{"compound": "amorphous Ga-Zn oxide (Ga:Zn = 1:5)", "system": "O atom (bonded to 4 Zn; 2.75 Å from the defect) at interstitial H (charge -1; as H on metal; nearest metals Zn at 1.6 Å, Zn at 1.7 Å, Ga at 3.3 Å, Zn at 3.4 Å and Zn at 3.5 Å)", "method": "HSE06 on r2SCAN geometries", "remark": "such values missed their lab check; a learned potential made the glass; usually not the lowest form at this charge; includes a lasting rearrangement of the glass", "¹⁷O NMR quadrupolar coupling parameter C_Q [MHz]": -1.97}
{"compound": "amorphous Ga-Zn oxide (Ga:Zn = 1:2)", "system": "O atom (bonded to 1 Ga and 3 Zn; 3.16 Å from the defect) at an O vacancy (charge +2; the missing O was bonded to 1 Ga and 2 Zn; nearest metals Zn at 2.3 Å, Zn at 2.6 Å, Ga at 2.9 Å, Zn at 3.1 Å and Zn at 3.1 Å)", "method": "r2SCAN", "remark": "such values missed their lab check; a learned potential made the glass", "¹⁷O NMR quadrupolar coupling parameter C_Q [MHz]": -3.35, "quadrupole asymmetry parameter η": 0.63}
{"compound": "amorphous gallium-zinc oxide (5:1 Ga:Zn)", "system": "O atom (bonded to 2 Ga and 1 Zn at 1.84 to 1.96 Å), defect-free, quenched sample 5", "method": "LAK on r2SCAN geometries", "remark": "such values missed their lab check; a learned potential made the glass", "¹⁷O NMR quadrupolar coupling parameter C_Q [MHz]": 4.67}
{"compound": "non-crystalline In–Ga–Zn oxide with [In]:[Ga]:[Zn] = 4:1:1", "system": "O atom (bonded to 4 In; 3.01 Å from the defect) (the higher in coupling of 2 such) at an O vacancy with one H 2.9 Å away (charge -1; as H on metal; the missing O was bonded to 3 In and 1 Zn; the metals nearest to the vacant site are In at 1.9 Å, In at 2.1 Å, Zn at 2.2 Å, In at 2.2 Å and In at 3.6 Å)", "method": "LAK on r2SCAN geometries", "remark": "such values missed their lab check; a learned potential made the glass; it may ionize in a larger cell; metals trap two of the electrons, and in HSE06 such forms are almost never as stable as charge +1; the sign means little, as η is near 1", "¹⁷O NMR quadrupolar coupling parameter C_Q [MHz]": -1.78}
{"compound": "non-crystalline In–Ga–Zn oxide with [In]:[Ga]:[Zn] = 1:4:1", "system": "O atom (bonded to 1 In, 1 Ga and 1 Zn; 3.29 Å from the defect) at an O vacancy (charge 0; the missing O was bonded to 1 In, 2 Ga and 1 Zn; nearest metals Ga at 1.5 Å, Zn at 1.8 Å, In at 2.3 Å, Ga at 2.8 Å and Zn at 3.1 Å)", "method": "LAK on r2SCAN geometries", "remark": "such values missed their lab check; a learned potential made the glass", "¹⁷O NMR quadrupolar coupling parameter C_Q [MHz]": 4.10}
{"compound": "amorphous indium-gallium oxide (3:1 In:Ga)", "system": "O atom (bonded to 4 In; 3.19 Å from the defect) at an O vacancy holding one H (charge -1; as H on metal; the missing O was bonded to 4 In; nearest metals In at 1.7 Å, In at 2.3 Å, In at 2.4 Å, In at 2.7 Å and In at 3.2 Å)", "method": "r2SCAN", "remark": "such values missed their lab check; a learned potential made the glass; it may ionize in a larger cell; metals trap two of the electrons, and in HSE06 such forms are almost never as stable as charge +1", "¹⁷O NMR quadrupolar coupling parameter C_Q [MHz]": 3.72, "quadrupole asymmetry parameter η": 0.70}
{"compound": "Ga2O3 in the amorphous state", "system": "O atom (bonded to 3 Ga; 3.33 Å from the defect) at an O vacancy (charge +2; the missing O was bonded to 3 Ga; nearest metals Ga at 1.8 Å, Ga at 2.1 Å, Ga at 2.4 Å, Ga at 2.8 Å and Ga at 3.3 Å)", "method": "HSE06 on r2SCAN geometries", "remark": "such values missed their lab check; a learned potential made the glass; the structure isn't a minimum in HSE06; includes a lasting rearrangement of the glass", "¹⁷O NMR quadrupolar coupling parameter C_Q [MHz]": 4.97}
{"compound": "amorphous In-Ga-Zn oxide (In:Ga:Zn = 3:1:2)", "system": "O atom (bonded to 1 In, 2 Ga and 2 Zn; to 1 In, 2 Ga and 1 Zn without the defect; 3.44 Å from the defect) at an O vacancy with one H 3.3 Å away (charge -1; as H on metal; the missing O was bonded to 3 In and 1 Zn; the metals nearest to the vacant site are In at 1.7 Å, In at 2.1 Å, In at 2.5 Å, In at 2.7 Å and Zn at 3.7 Å)", "method": "LAK on r2SCAN geometries", "remark": "such values missed their lab check; a learned potential made the glass; it may ionize in a larger cell; metals trap two of the electrons, and in HSE06 such forms are almost never as stable as charge +1", "¹⁷O NMR quadrupolar coupling parameter C_Q [MHz]": 3.06}
{"compound": "amorphous gallium-zinc oxide (2:1 Ga:Zn)", "system": "O atom (bonded to 2 Ga and 1 Zn; to 2 Ga and 2 Zn without the defect; 2.86 Å from the defect) at an O vacancy (charge +2; the missing O was bonded to 2 Ga and 1 Zn; nearest metals Ga at 2.0 Å, Ga at 2.3 Å, Zn at 2.5 Å, Ga at 3.1 Å and Ga at 3.4 Å)", "method": "HSE06 on r2SCAN geometries", "remark": "such values missed their lab check; a learned potential made the glass; includes a lasting rearrangement of the glass", "¹⁷O NMR quadrupolar coupling parameter C_Q [MHz]": 5.05}
{"compound": "amorphous indium-zinc oxide (2:1 In:Zn)", "system": "O atom (neighbours In at 2.17 Å (which has 5 O), In at 2.18 Å (4 O), In at 2.26 Å (6 O), In at 2.30 Å (6 O); 3.77 Å from the defect) at an O vacancy (charge 0; the missing O was bonded to 2 In and 1 Zn; nearest metals In at 1.5 Å, In at 1.9 Å, Zn at 2.1 Å, Zn at 3.6 Å and In at 3.6 Å)", "method": "r2SCAN", "remark": "such values missed their lab check; a learned potential made the glass; includes a lasting rearrangement of the glass", "¹⁷O NMR quadrupolar coupling parameter C_Q [MHz]": -1.47, "quadrupole asymmetry parameter η": 0.29}
{"compound": "non-crystalline In–Ga–Zn oxide with [In]:[Ga]:[Zn] = 3:2:1", "system": "O atom (bonded to 2 In and 1 Ga; 2.99 Å from the defect) at an O vacancy holding one H (charge -1; as H on metal; the missing O was bonded to 1 In, 1 Ga and 2 Zn; nearest metals Ga at 1.8 Å, Zn at 2.1 Å, In at 2.4 Å, Zn at 2.7 Å and Ga at 3.2 Å)", "method": "LAK on r2SCAN geometries", "remark": "such values missed their lab check; a learned potential made the glass; it may ionize in a larger cell; metals trap two of the electrons, and in HSE06 such forms are almost never as stable as charge +1", "¹⁷O NMR quadrupolar coupling parameter C_Q [MHz]": 4.43}
{"compound": "non-crystalline In–Ga–Zn oxide with [In]:[Ga]:[Zn] = 3:1:1", "system": "O atom (neighbours Ga at 1.88 Å (which has 4 O), In at 2.16 Å (5 O), In at 2.19 Å (3 O), In at 2.40 Å (6 O); 2.51 Å from the defect) at an O vacancy holding two H (charge 0; as two H on metals; the missing O was bonded to 2 In and 1 Ga; nearest metals In at 1.8 Å, Ga at 2.0 Å, In at 2.9 Å, Zn at 3.1 Å and In at 3.3 Å)", "method": "r2SCAN", "remark": "such values missed their lab check; a learned potential made the glass; includes a lasting rearrangement of the glass; the sign means little, as η is near 1", "¹⁷O NMR quadrupolar coupling parameter C_Q [MHz]": 2.25, "quadrupole asymmetry parameter η": 0.86}
{"compound": "non-crystalline In–Ga–Zn oxide with [In]:[Ga]:[Zn] = 1:2:1", "system": "O atom (bonded to 1 Ga and 3 Zn; 3.53 Å from the defect) at an O vacancy with one H 2.4 Å away (charge -1; as H on metal; the missing O was bonded to 3 Ga; the metals nearest to the vacant site are Ga at 1.4 Å, Zn at 2.0 Å, Ga at 2.3 Å, Zn at 3.0 Å and Ga at 3.2 Å)", "method": "r2SCAN", "remark": "such values missed their lab check; a learned potential made the glass; metals trap two of the electrons, and in HSE06 such forms are almost never as stable as charge +1", "¹⁷O NMR quadrupolar coupling parameter C_Q [MHz]": -2.18, "quadrupole asymmetry parameter η": 0.42}
{"compound": "amorphous Ga-Zn oxide (Ga:Zn = 1:1)", "system": "O atom (bonded to 1 Ga and 3 Zn; 2.99 Å from the defect) at interstitial H (charge -1; as H on metal; nearest metals Zn at 1.6 Å, Zn at 1.8 Å, Ga at 2.9 Å, Zn at 3.2 Å and Zn at 3.3 Å)", "method": "HSE06 on r2SCAN geometries", "remark": "such values missed their lab check; a learned potential made the glass; usually not the lowest form at this charge", "¹⁷O NMR quadrupolar coupling parameter C_Q [MHz]": 1.72}
{"compound": "amorphous indium-gallium oxide (1:2 In:Ga)", "system": "O atom (bonded to 1 In and 2 Ga; 3.08 Å from the defect) at an O vacancy holding one H (charge +1; as H on metal; the missing O was bonded to 2 In and 2 Ga; nearest metals Ga at 1.9 Å, In at 2.1 Å, In at 2.3 Å, Ga at 2.5 Å and Ga at 3.7 Å)", "method": "LAK on r2SCAN geometries", "remark": "such values missed their lab check; a learned potential made the glass; the structure isn't a minimum in HSE06", "¹⁷O NMR quadrupolar coupling parameter C_Q [MHz]": 3.61}
{"compound": "amorphous indium-gallium oxide (2:1 In:Ga)", "system": "O atom (bonded to 4 In; 3.71 Å from the defect) at an O vacancy (charge +2; the missing O was bonded to 2 In and 1 Ga; nearest metals Ga at 2.0 Å, In at 2.3 Å, In at 2.6 Å, Ga at 2.9 Å and Ga at 3.7 Å)", "method": "LAK on r2SCAN geometries", "remark": "such values missed their lab check; a learned potential made the glass", "¹⁷O NMR quadrupolar coupling parameter C_Q [MHz]": 3.53}
{"compound": "non-crystalline In–Ga–Zn oxide with [In]:[Ga]:[Zn] = 2:1:1", "system": "O atom (bonded to 4 In at 2.12 to 2.24 Å), defect-free, quenched sample 8", "method": "r2SCAN with semicore states", "remark": "such values missed their lab check; a learned potential made the glass", "¹⁷O NMR quadrupolar coupling parameter C_Q [MHz]": -2.35}
{"compound": "amorphous In-Ga-Zn oxide (In:Ga:Zn = 5:1:3)", "system": "O atom (bonded to 2 In and 2 Zn; 3.46 Å from the defect) at an O vacancy holding one H (charge -1; as H on metal; the missing O was bonded to 4 In; nearest metals In at 1.7 Å, In at 1.8 Å, In at 2.2 Å, In at 2.4 Å and Zn at 3.2 Å)", "method": "LAK on r2SCAN geometries", "remark": "such values missed their lab check; a learned potential made the glass; it may ionize in a larger cell; metals trap two of the electrons, and in HSE06 such forms are almost never as stable as charge +1; the sign means little, as η is near 1", "¹⁷O NMR quadrupolar coupling parameter C_Q [MHz]": 1.69}
{"compound": "amorphous In-Ga-Zn oxide (In:Ga:Zn = 2:1:3)", "system": "O atom (bonded to 2 In and 2 Zn at 2.00 to 2.26 Å), defect-free, quenched sample 4", "method": "LAK on r2SCAN geometries", "remark": "such values missed their lab check; a learned potential made the glass", "¹⁷O NMR quadrupolar coupling parameter C_Q [MHz]": 2.21}
{"compound": "non-crystalline In–Ga–Zn oxide with [In]:[Ga]:[Zn] = 10:1:1", "system": "O atom (bonded to 3 In; 2.70 Å from the defect) (the higher in coupling of 2 such) at an O vacancy with one H 2.1 Å away (charge -1; as H on metal; the missing O was bonded to 3 In and 1 Zn; the metals nearest to the vacant site are In at 1.6 Å, In at 1.8 Å, Zn at 2.4 Å, In at 2.8 Å and In at 3.5 Å)", "method": "HSE06 on r2SCAN geometries", "remark": "such values missed their lab check; a learned potential made the glass; it may ionize in a larger cell; metals trap two of the electrons, and in HSE06 such forms are almost never as stable as charge +1", "¹⁷O NMR quadrupolar coupling parameter C_Q [MHz]": 6.13}
{"compound": "amorphous indium-zinc oxide (5:1 In:Zn)", "system": "O atom (bonded to 4 In; 3.15 Å from the defect) (the lower in coupling of 2 such) at an O vacancy (charge 0; the missing O was bonded to 3 In and 1 Zn; nearest metals In at 2.1 Å, Zn at 2.1 Å, In at 2.1 Å, In at 2.4 Å and In at 3.8 Å)", "method": "r2SCAN", "remark": "such values missed their lab check; a learned potential made the glass; it may ionize in a larger cell", "¹⁷O NMR quadrupolar coupling parameter C_Q [MHz]": -2.45, "quadrupole asymmetry parameter η": 0.62}
{"compound": "In2O3 in the amorphous state", "system": "O atom (bonded to 4 In; 3.12 Å from the defect) at an O vacancy (charge 0; the missing O was bonded to 4 In; nearest metals In at 2.0 Å, In at 2.1 Å, In at 2.3 Å, In at 2.8 Å and In at 3.4 Å)", "method": "HSE06 on r2SCAN geometries", "remark": "such values missed their lab check; a learned potential made the glass; the structure isn't a minimum in HSE06; it may ionize in a larger cell", "¹⁷O NMR quadrupolar coupling parameter C_Q [MHz]": -2.10}
{"compound": "amorphous In-Ga-Zn oxide (In:Ga:Zn = 2:3:1)", "system": "O atom (neighbours Zn at 1.93 Å (which has 4 O), In at 2.10 Å (5 O), In at 2.16 Å (5 O); 2.26 Å from the defect) at an O vacancy holding one H (charge +1; as H on metal; the missing O was bonded to 2 In and 1 Ga; nearest metals Ga at 1.9 Å, In at 1.9 Å, In at 2.5 Å, Ga at 2.9 Å and Zn at 3.0 Å)", "method": "r2SCAN", "remark": "such values missed their lab check; a learned potential made the glass", "¹⁷O NMR quadrupolar coupling parameter C_Q [MHz]": 3.12, "quadrupole asymmetry parameter η": 0.68}
{"compound": "amorphous indium-zinc oxide (1:1 In:Zn)", "system": "O atom (bonded to 2 In and 2 Zn; to 1 In and 2 Zn without the defect; 2.65 Å from the defect) at interstitial H (charge -1; as H on metal; nearest metals Zn at 1.6 Å, In at 2.0 Å, In at 2.7 Å, Zn at 2.7 Å and Zn at 2.8 Å)", "method": "HSE06 on r2SCAN geometries", "remark": "such values missed their lab check; a learned potential made the glass; usually not the lowest form at this charge; includes a lasting rearrangement of the glass", "¹⁷O NMR quadrupolar coupling parameter C_Q [MHz]": 2.77}